[r²SCAN] Tl4Zn3F10 (I4/mmm) (remark: elastically unstable): elastic constant (C11) = 102 GPa, elastic constant (C12) = 47.5 GPa, elastic constant (C13) = 41.9 GPa, elastic constant (C33) = 81.2 GPa, elastic constant (C44) = -2.1 GPa, elastic constant (C66) = 30.9 GPa
[r²SCAN] CuAs2O6 (C2/m): elastic constant (C11) = 335 GPa, elastic constant (C12) = 161 GPa, elastic constant (C13) = 64.5 GPa, elastic constant (C22) = 418 GPa, elastic constant (C23) = 78.5 GPa, elastic constant (C33) = 227 GPa